Computed values

According to DD-PBE0 on HSE06 geometries, the Mg–W complex (Mg_Hf–W_Hf) in monoclinic hafnium oxide (charge -2, spin 1, about C1 symmetry, nucleus: W with 7 O at 1.96 to 2.22 Å, part of the defect and with the most spin) has a spin-up minus spin-down electron count in the atom's Voronoi cell of 1.489 electrons.
At the DD-PBE0 on HSE06 geometries level, the F–P complex (F_C–P_C) in 4H-silicon carbide (#186) (4H polytype, charge +1, spin 1/2, on the quasi-cubic site of C and the quasi-cubic site of C, about C1 symmetry, nucleus: P with 4 Si at 2.16 to 2.24 Å, part of the defect, 3.54 Å from the atom with the most spin) shows a spin-up minus spin-down electron count in the atom's Voronoi cell of 0.020 electrons.
According to HSE06 hybrid DFT, the W–H complex (W_Hf–H_i) in HZO (#7) (polar orthorhombic phase, Hf and Zr in alternate (001) planes, charge -2, spin 1/2, about C1 symmetry, nucleus: W with 1 H at 1.71 Å, 6 O at 2.06 to 2.29 Å and 1 Zr at 2.91 Å, part of the defect and with the most spin) has a spin-up minus spin-down electron count in the atom's Voronoi cell of 0.790 electrons, a s-projected spin magnetization within the atom's PAW sphere of 0.055 electrons, a p-projected spin magnetization within the atom's PAW sphere of 0.002 electrons and a d-projected spin magnetization within the atom's PAW sphere of 0.750 electrons.
According to DD-PBE0 on HSE06 geometries, the Cl–F complex (Cl_O–F_i) in monoclinic zirconia (#14) (charge -1, spin 1/2, on the O site with 3 Zr at a mean 2.09 Å, about C1 symmetry, nucleus: Zr with 7 O at 2.05 to 2.28 Å, 5.63 Å from the atom with the most spin) has a spin-up minus spin-down electron count in the atom's Voronoi cell of 0.003 electrons.
According to PBEsol on HSE06 geometries, the Au–Te complex (Au_Si–Te_Si) in diamond cubic silicon (#227) (charge +1, spin 1, about C3v symmetry, nucleus: Si with 4 Si at 2.34 to 2.36 Å, 5.79 Å from the atom with the most spin, mean of 3 alike) (remark: the ground state is unsure) has a spin-up minus spin-down electron count in the atom's Voronoi cell of 0.022 electrons.
According to r2SCAN on HSE06 geometries, the F–vacancy complex (F_O–V_La) in A-lanthanum oxide (charge -3, spin 1/2, on the O site with 4 La at a mean 2.39 Å, about Cs symmetry, nucleus: La with 7 O at 2.33 to 2.70 Å, 3.87 Å from the atom with the most spin, mean of 2 alike) has a spin-up minus spin-down electron count in the atom's Voronoi cell of 0.007 electrons.